First-principles data

DFT-HSE06 predicts that the (110) surface plane of cubic MnRu₂Sn in Fm-3m (6.5 Å thick) (remark: not the ground state) has a net spin moment of 0.88 μB per atom.
BLYP gives the (110) surface plane of tetragonal NbW₂Ge₂Si₄ in I4mm (9.2 Å thick) a work function Φ of 3.73 eV.
DFT-PBEsol gives monoclinic CsAgS₃ in C2/c an average volume per atom of 26.8 Å³/atom.
PBEsol+D3 predicts that the (11-20) surface plane of trigonal In₄NP₃ in P3m1 (6.0 Å thick) (remark: doubtful: it includes the strain energy of another functional's geometry) has a surface energy per unit area of 0.79 J m-2.
DFT-r2SCAN gives the neutral Ni_Pt defect in trigonal La₃Pt₂NiIn₃ in P31m (27-site supercell) a density of states within about 0.4 eV of the Fermi energy of 0.657 states/eV per atom.
TM predicts that orthorhombic RuAlGa in Fdd2 has an average volume per atom of 13.7 Å³/atom.
vdW-DF3-opt1 gives the (001) surface plane of monoclinic BaSiSe₃ in C2/m (16.0 Å thick) a calculated minimum direct band gap of 2.291 eV.
DFT-PBEsol predicts that the neutral V_S defect in tetragonal BiSO in I4/mmm (30-atom cell, μ_i = μ_i(pure element)) has a formation energy of 0.60 eV.
DFT-r2SCAN predicts that the (101) surface of RhAuIn4 in P4/mmm (14.8 Å film) has a surface energy per unit area of 0.81 J m-2.
PET-OMat-S (machine-learned potential) predicts that the (100) surface of Co2Cu5 in Immm (6.1 Å film) has a surface energy per unit area of 1.87 J m-2.
DFT-HSE06 predicts that the Hf_Zr defect (site 4 of 4) in trigonal Zr₅Te₆ in P-3m1 (1/15 substitution) has a density of states within about 0.4 eV of the Fermi energy of 0.413 states/eV per atom.
DFT-PBEsol gives the Sb_Y defect in cubic yttrium hexaboride in Pm-3m (1/8 substitution) a substitution energy of 6.55 eV.
DFT-HSE06 predicts that the (010) surface plane of monoclinic Rb₃LaCl₆ in C2/m (8.0 Å thick) has a calculated minimum direct band gap of 6.015 eV.
PET-MAD-S 1.6 (machine-learned potential) predicts that the (100) surface plane of tetragonal Ta₈Sn in I4/mmm (14.7 Å thick) has a surface energy per unit area of 3.16 J m-2.
DFT-PBEsol gives the Pt_Si defect in low cristobalite (silicon(IV) oxide) (1/8 substitution) a total magnetic moment per cell of 2 Bohr magnetons and a maximum local spin moment of 0.754 Bohr magnetons.
r²SCAN+D4 gives the (100) surface plane of orthorhombic Ca₂Al₃ in Fdd2 (5.1 Å thick) a density of states within about 0.2 eV of the Fermi energy of 0.475 states/eV per atom.
GAM gives tetragonal MnV₂Co₄Ga in I4mm a net spin moment of 0.99 μB per atom.
DFT-r2SCAN gives the (100) surface of UFe4Sn2 in P42/mnm (10.6 Å film) (remark: doubtful) a net spin moment of 0.79 μB per atom.
WC+SOC gives L12 Pt₃Al a density of states within about 0.4 eV of the Fermi energy of 0.594 states/eV per atom.
r²SCAN+D3(BJ) gives a 2D sheet of monoclinic NbW₃S₇Se in Cm (thickness 1 layer) a calculated bandgap of 0.00 eV.
DFT-PBEsol predicts that the (101) surface plane of tetragonal manganese aluminum in P4/mmm (6.4 Å thick) has a net spin moment of 1.29 μB per atom.
DFT-r2SCAN predicts that the neutral Hf_Zn defect in cubic HfWZn₄ in F-43m (24-atom cell, μ_i = μ_i(pure element)) has a formation energy of 1.14 eV.
DFT (LDA) gives tetragonal Mg₂Rh₅CoB₂ in P4/mbm a density of states within about 0.4 eV of the Fermi energy of 0.618 states/eV per atom, a near-E_F spin polarization of -33.70 % and a maximum local spin moment of 1.910 Bohr magnetons.
WC predicts that the (110) surface plane of orthorhombic Rh₃Co₇ in Amm2 (7.8 Å thick) has a calculated bandgap of 0.00 eV.
DFT-HSE06 predicts that Mg2Cd2Te3Se in C2 has a conduction-band effective mass of 0.16 m_e.
DFT-r2SCAN gives the (11-20) surface plane of hexagonal Zr₂TiNbN₄ in P-6m2 (7.6 Å thick) an average nearest-neighbour interatomic distance of 2.091 angstrom, a separation of the film's two opposite outermost atomic planes of 6.143 angstrom and a shortest interatomic contact of 1.964 angstrom.
DFT-HSE06 predicts that tetragonal MgLaPd₂Ga in I-4m2 has a density of states within about 0.4 eV of the Fermi energy of 0.477 states/eV per atom.
DFT-r2SCAN gives the neutral V_Cd defect (site 1 of 3) in monoclinic CdHgTe₂ in Pm (24-site supercell) an average outward displacement of the defect's nearest neighbors of -0.213 angstrom and a largest host-atom relaxation distance of 0.289 angstrom.
DFT-HSE06 gives tetragonal SrMnSn in P4/nmm a calculated widest gap in the density of states around E_F of 0.232 eV, a calculated gap between the highest occupied and lowest unoccupied levels of 0.232 eV and a maximum local spin moment of 4.530 Bohr magnetons.
DFT-HSE06 gives the neutral Sb_Bi defect in triclinic IrBiSb in P-1 (36-atom cell, μ_i = μ_i(pure element)) a formation energy of -0.49 eV.
rMGGAC gives the (100) surface plane of tetragonal SrMg₂Rh₂ in P4/mbm (7.8 Å thick) a density of states within about 0.2 eV of the Fermi energy of 0.592 states/eV per atom.
DFT-r2SCAN predicts that rhombohedral Ti₂Cr₂C₃N in R-3m has a formation energy of -0.65 eV atom⁻¹.